RPBE on rescaled r2SCAN geometries gives a free-standing 0.35 nm thick (001) film of Ni2Si (space group Pnma) (6 atomic layers, both faces Ni-terminated and cut 0.64 Å above the next Si layer) (remark: this method missed its lab check on elements' work functions) an electron work function of 4.36 eV.
HSE gives oxygen vacancy near the interface of (0001)-oriented GaN with Al2O3 (interface 2, GaN (000-1) (N face)/amorphous Al2O3, d = 1.7 Å into the Al2O3, site bonded to 3 Al atoms) (remark: one site in one model; a metastable level; a lower structure may be missing; this method missed its lab check) a defect transition level (+2/+1) above EV of GaN of 2.66 eV, a trap level (+2/+1) below EC of GaN of 0.55 eV, a +2/+1 CTL referenced to the VBM of amorphous Al2O3 of 3.92 eV and a thermodynamic transition level (+2/+1), energy below the conduction band minimum of amorphous Al2O3 of 1.52 eV.
HSE06 on r2SCAN geometries gives a Ga atom (neighbours O at 1.80, 1.85 and 1.87 Å; nearest metal Ga at 2.90 Å; 1.66 Å from the defect) at an O vacancy (charge +1; the missing O was bonded to 3 Ga; nearest metals Ga at 1.7 Å, Ga at 1.9 Å, Ga at 2.2 Å, Ga at 3.4 Å and Ga at 3.5 Å) in amorphous oxide of In and Ga in the atomic ratio 1:5 (remark: a learned potential made the glass; this form is never the stable one in HSE06) a s-channel spin population in the atom's projector augmented-wave sphere of 0.051 electrons, a p-electron spin moment of the atom within its PAW sphere of 0.073 electrons and a d-orbital spin population in the atom's PAW sphere of 0.016 electrons.
ωB97M-V/SMD//B3LYP-D4 gives the reaction Si(OH)F2-SiH3 + HF2⁻ (Si-Si cleavage, aqueous, Si cluster model) (3 additional explicit water molecules, 1 M etchant, associative mechanism) (remark: this method missed its lab check; in ωB97M-V/SMD it lies below a neighboring minimum, so is no barrier from that side) a TS4 Gibbs energy ΔG referenced to the separate reactants at 25 °C (transfer of hydrogen) of 28.0 kJ mol⁻¹ and a free energy ΔG of the fifth activated complex (2 hydrogen transfers) relative to the separate reactants at 25 °C of 24.6 kJ mol⁻¹.
optB88-vdW//rev-vdW-DF2 predicts that the reaction Ni(acac)2* + H* → Ni(acac)* + Hacac* on Ni/Si-terminated NiSi(111) (Hacac: acetylacetone (enol), acac: acetylacetonate) (remark: this method puts whole depositions too far uphill; an adsorbed state has a lower form, perhaps behind a barrier) has a ΔE_rxn (species adsorbed separately) of -1.23 eV.
r²SCAN gives wurtzite GaN containing 16.7 at.% lanthanum relative to total cations (fully relaxed, single Ga40La8N48 SQS, single domain) (remark: not checked against measurements) an e33 piezoelectric coefficient of 0.85 C m⁻², an e31 piezoelectric coefficient of -0.49 C m⁻², an e15 piezoelectric coefficient of -0.43 C m⁻² and an e31,f of -0.79 C m⁻².
LC-ωPBE-D3(BJ)/SMD//B3LYP-D4 with no outer waters predicts that the aqueous [SbF(OH)5]⁻/[SbF(OH)3]⁻ redox couple (reduction consumes 2 H⁺ and 2 e⁻ and releases 2 H2O) (remark: the same calculation in ωB97M-V/SMD missed its lab check; the method's mean absolute error on like measurements is 0.44 V) has a standard reduction potential on the SHE scale of 0.39 V.
r2SCAN+rVV10//rev-vdW-DF2 gives NO adsorbed on Si-terminated Mo3Si(110) (remark: the same calculation in rev-vdW-DF2 missed its lab check on binding energies) a harmonic Gibbs free energy of adsorption at 10 Pa and 200 °C of -0.98 eV, a harmonic Gibbs free energy of adsorption at 10 Pa and 300 °C of -0.74 eV and a harmonic Gibbs free energy of adsorption at 10 Pa and 400 °C of -0.51 eV.
r2SCAN+rVV10 gives polar orthorhombic (Pca21) Hf0.5Zr0.5O2 with Ce on 25% of the cation sites (relaxed lattice parameters and positions (zero stress), one Hf12Zr12Ce8O64 SQS, no configurational averaging) (remark: not checked against measurements) a B_VRH of 215 GPa and an isotropic aggregate shear modulus, (GV + GR)/2 of 93 GPa.
LDA on rescaled PBEsol geometries gives the surface step with line direction [011] on the (100) plane of Cu (space group Fm-3m, No. 225) (unreconstructed, monatomic step, from vicinal (3 -1 1), terrace width 3.8 Å) (remark: the same calculation in r2SCAN+rVV10 missed its lab check) a step formation energy E_step per unit cell along the step of 198 meV and an E_step per unit length of 79.3 meV/Å.
r2SCAN molecular dynamics predicts that the recoil ejection of SiF from the surface of (111)-oriented Si slab with each top Si atom singly terminated by F (one run with SiF recoiling as a unit at an initial 7.628 eV along the outward normal, bound to the surface by 3 Si–Si bonds, its Si starting 1.61 Å below the uppermost atom, 1.15 nm² supercell at 0 K) has a peak restoring force on the SiF group of 4.64 eV/Å, an increase in SiF height at maximum force F_max of 1.11 Å, a θ of ejected SiF (from the normal, on clearing the surface) of 1 degrees, an in-plane translational energy of SiF on leaving the surface of 0.00 eV, an E_kin (rot. + vib.) of the outgoing SiF as it escapes the surface of 0.03 eV and a lattice kinetic energy as the departing SiF clears the slab of 0.56 eV.
r²SCAN predicts that cobalt at the coincidence-lattice interface of copper (111) with the tantalum-terminated (0001) face of WC-type TaN (one impurity atom per 0.66 nm², near-coincidence match of 4:3 surface cells, in-plane rotation 30°, misfit accommodated by straining TaN -0.6% and -0.6%) (remark: not checked against measurements; an idealized interface, with no sites tried inside the TaN; the host has moments that may be an artifact; the conductor would break within itself first) has a solute segregation energy to the free TaN fracture surface relative to a substitutional site in bulk Cu (negative if bound) of -0.42 eV.
optB88-vdW//rev-vdW-DF2 gives the reaction Mo(NH3)(PF3)2* → Mo(NH2)(PF3)2* + H* on Mo/N-terminated β-Mo2N(001) (remark: this method puts whole depositions too far uphill) a ΔE_rxn (species adsorbed separately) of -0.65 eV.
PBEsol on r2SCAN+rVV10 geometries gives a wurtzite Al0.67Sc0.33N(0001) thin-film capacitor with its top and bottom Al(111) electrodes shorted together (8 cation planes thick, ordered alloy with zigzag chains of the rarer cation, fcc Al strained to fit the film, abrupt single-domain model, with 1/3 O added for each outermost cation at its top interface, polarized away from the top interface) (remark: not checked against measurements; an electrode reconstructed; an electrode reconstructed in the reference capacitor; includes any change in the interface's reconstruction) an uncorrected change in energy on oxygen uptake by the stoichiometric interface, with O2 at 0 K as reference of -4.16 eV per O added.
PBE0-D3(BJ)//ωB97X-D3(BJ) predicts that the gas-phase dissociative electron attachment e⁻ + SiMe3(vinyl) → SiMe3 + C2H3⁻ (remark: not checked against measurements) has a thermochemical threshold Eth(0 K) of 3.59 eV.
harmonic transition-state theory on rev-vdW-DF2 gives the surface reaction CH3OH_ads → CH3_ads + OH_ads on Ir(111) with a F precoverage of 13.6 × 10¹⁴ atoms/cm² (lateral cell area: 1.03 nm²) (remark: this method missed its lab check on clean surfaces' barriers; only an estimate, as no saddle converged) a log10(kf/s⁻¹) at 200 °C of -0.1, a log10(kf/s⁻¹) at 300 °C of 2.1, a log10(kf/s⁻¹) at 400 °C of 3.6 and a 300 °C reverse rate constant per site at unit coverages, log10(k/s⁻¹) of 6.7.